First-principles data

AsBiCdCs2Sr in Pbam; HSE06 with spin-orbit coupling; valley splitting of the valence edge in HSE06 0.000 meV; share of Rashba's pattern in the conduction edge's spins in HSE06 0.00 %; share of Rashba's pattern in the valence edge's spins in HSE06 0.00 %
NiO6Pt2 in C2/c, temperature: 300, grain: 50; r2SCAN+U; lattice thermal conductivity along c at 300 K by the Boltzmann equation in r2SCAN+U 37.42 W/(m K); share of the lattice thermal conductivity in r2SCAN+U at 300 K that is left in grains of 50 nm 21 %
CsCuO in Pnma, temperature: 300; Boltzmann equation in r2SCAN+U; mean lattice thermal conductivity at 300 K by the Boltzmann equation in r2SCAN+U 1.34 W/(m K); lattice thermal conductivity in its worst direction at 300 K by the Boltzmann equation in r2SCAN+U 0.90 W/(m K); ratio of the best direction's lattice thermal conductivity to the worst's at 300 K by the Boltzmann equation in r2SCAN+U 2.47; mean width of the phonons, as a share of their frequency, at 300 K by the Boltzmann equation in r2SCAN+U 4.93 %; share of the lattice thermal conductivity that is tunnelling between modes at 300 K by the Boltzmann equation in r2SCAN+U 10.51 %
Hf3CN in R3m; GGA-PBEsol; bulk modulus 193 GPa
O3SnTi in I4; MPB, on r2SCAN with the gap of HSE06; least pitch of two waveguides at 633 nm 777 nm
Al4MgTe7 in P1; HSEsol; volume 31.4 Å³ per atom
Na5Mn2AlF12 in P-1; r2SCANh; largest atomic moment 4.16 μB; magnetisation 0.00 T; lead of parallel spins over the best other order -8 meV per magnetic atom
Al3As4CuSiTe in P1, temperature: 300; Boltzmann equation in the hybrid HSE06; mean lattice thermal conductivity in HSE06 at 300 K 14.6 W/(m K); lattice thermal conductivity in its worst direction at 300 K by the Boltzmann equation in HSE06 14.20 W/(m K); ratio of the best direction's lattice thermal conductivity to the worst's at 300 K by the Boltzmann equation in HSE06 1.06; mean width of the phonons, as a share of their frequency, at 300 K by the Boltzmann equation in HSE06 0.62 %; share of the lattice thermal conductivity that is tunnelling between modes at 300 K by the Boltzmann equation in HSE06 0.47 %
Gd9NbO28Ti6 in Pm; r²SCAN (remark: without LO-TO splitting); top optical phonon 804 cm⁻¹
F6Li3U in P21/m; r2SCAN+U; energy of formation -3.47 eV per atom
C2Ca3Si2 in Cmcm; HSE; computed band gap 0.00 eV
actinium sulfide in R-3c; HSE; computed least direct gap 4.05 eV; computed band gap with spin-orbit coupling 3.94 eV
In2NiSr6 in P-62m, wavelength: 633, thickness: 10; GGA-PBEsol; least plasma energy over polarisations 1.53 eV; ratio of the second-greatest to the greatest of the three principal plasma energies 0.60; reflectance at 633 nm 58 %; plasmonic quality −ε1/ε2 at 633 nm 0.56; lightness L* 80; redness a* 1
CrB-type AlHf; r²SCAN; volume 18.8 Å³ per atom
Cu2ZnSiTe4 in I-4; HSE; computed least direct gap 1.45 eV [experimental value: Cu2ZnSiTe4 (tetragonal, I-42m): band gap 1.47 eV]
AsCdHgP3 in C2; r2SCAN+rVV10; net moment 0.00 μB per atom